First-principles data

compound	space group	case	theory	remark	result
the aqueous equilibrium [Ru(H2O)6]³⁺ + C6H12NO4⁻ ⇌ [Ru(C6H12NO4)(H2O)2]²⁺ + 4 H2O	-	ligand, in any protonation state: bicinate	ωB97M-V/SMD//B3LYP-D4 with no outer waters	this method missed its lab check; the method's mean absolute error on like measurements is 8.1 log units	log K for binding at 25 °C 32.4; ΔG° of reaction at 25 °C -184.7 kJ/mol
Co (cobalt)	P63/mmc, hexagonal	randomly distributed C interstitials, 12.0 for every 100 sites of the host lattice, starting from ferromagnetic order, stationary atoms, mean over transport directions	LDA + Kubo-Greenwood on PBEsol geometries	not checked against measurements; functionals differ widely on it	spin-up residual resistivity (spin parallel to the initial moments) 65 uOhm cm; spin-resolved residual resistivity for spin opposite to the starting magnetization 120 uOhm cm
first transition state in the aqueous cleavage of the Si-C bond of Si(OH)3-CH2SiH3 (a cluster model of SiC or SiCO) by acid hydrolysis with H3O⁺	-	3 further explicit waters, etchant at 1 mol/L, dissociative path; at this point: H transfer	ωB97M-V/SMD//B3LYP-D4	-	Wiberg index of the scissile Si–C bond to the leaving group 0.54; IAO atomic charge at the Si centre 1.91 e; IAO charge on the leaving C -1.14 e
Si(NHSiH3)3-NH2 + N(CH3)4⁺/OH⁻ reaction in water (Si–N cleavage, silicon nitride cluster model)	-	associative mechanism, 3 additional explicit waters, preformed etchant complex at 1 mol/L	ωB97M-V/SMD//B3LYP-D4	this method missed its lab check; ωB97M-V's Si-N barriers are far below those from measured etch rates	Gibbs free energy of activation ΔG‡ at 25 °C for the greatest climb from the reactants or any previously reached minimum 49.2 kJ/mol; per-bond log10 TST rate (rate in s⁻¹) for 1 M preassociated etchant at T = 25 °C 4.2
gaseous Sb(OEt)	-	name: ethoxoantimony	ωB97M-V//ωB97X-D3(BJ)	-	ΔE_relax (cation, neutral geometry → cation geometry) -0.20 eV; E(anion, optimized) − E(anion, neutral geometry) -0.10 eV
TiCl4 adsorbed on Al-terminated γ-TiAl(110)	-	-	rev-vdW-DF2	this method missed its lab check	energy of adsorption (negative = exothermic) -2.45 eV; formation energy relative to Ti(s), HCl(g) and H2(g) -7.25 eV
clean Ru(0001) vs. amorphous SiO2 with 4.1 OH/nm²	-	initial uptake of dicobalt hexacarbonyl tert-butylacetylene with no inhibitor, precursor pressure of 10 Pa	transition-state theory on optB88-vdW//r2SCAN+rVV10 (no better than guessing on published processes)	r2SCAN+rVV10 missed its lab check on sticking probabilities; first steps on ideal surfaces, not a film's selectivity; one patch of a glass that a learned potential made; the limits are for a further step that takes 1 s or no time; the slab has a lower form; this approach missed its lab check on selectivity; uptake on Ru(0001) may be too high; uptake on SiO2 may be too low	lower limit of log10 of the uptake-rate ratio Ru(0001)/SiO2 at 150 °C 8.5; upper limit of log10 of the uptake rate on Ru(0001) over that on SiO2 at 150 °C 9.6
F2 adsorbed at the fluorinated (-111) face of monoclinic HfO2, 18.3 F per square nanometre	-	molecular adsorption, coverage 0.76 nm⁻²	r2SCAN+rVV10 in VASP	not checked against measurements; the surface is metastable, as it has a lower form; at best metastable, as a reacted form is lower in r2SCAN+rVV10	adsorption energy, defined as E(adsorbate/surface) − E(surface) − E(free adsorbate) -0.23 eV